First-principles data

r²SCAN+U predicts that SrCa3O4 (C2/m) has a lattice thermal conductivity along the a axis at 300 K from the Boltzmann transport equation with r2SCAN+U of 7.16 W/mK, a lattice thermal conductivity along the b axis at 300 K (BTE, r2SCAN+U) of 9.70 W/mK, a r²SCAN+U Boltzmann transport lattice thermal conductivity κ_lat along [001] at 300 K of 6.43 W/mK, a largest principal value of the r2SCAN+U BTE lattice thermal conductivity tensor at 300 K of 9.70 W/mK, a MFP above which phonons contribute half of κL at 300 K from the Boltzmann transport equation with r²SCAN+U of 31.9 nm and an average lattice thermal conductivity of the isotopically pure crystal at 300 K (BTE, r2SCAN+U) of 7.80 W/mK.

HSE06 gives Sr3CaO4 (Pm-3m) a calculated minimum vertical gap between the valence and conduction bands of 4.86 eV.

r2SCAN predicts that a (0001) slab of ZrNb3In2C2 (P3m1, no. 156) has a surface energy per unit area of 1.9 J m-2.

G0W0 from r²SCAN gives AuGe2 (Pnnm, no. 58) a G0W0 quasiparticle lifetime of electrons 2 eV above the Fermi level of 12.0 fs, an inelastic mean free path of electrons at 2 eV from one-shot GW of 8.4 nm, an inelastic mean free path of electrons at 5 eV from one-shot GW of 2.0 nm, a G0W0 hole lifetime at 2 eV of 7.1 fs and an inelastic mean free path (IMFP) of 2 eV holes from G₀W₀ of 5.7 nm.